DFT results

According to rev-vdW-DF2, S5TaV (Cmcm, #63) (at 6 GPa) has a density of states within about 0.4 eV of the Fermi energy of 0.505 states/eV per atom.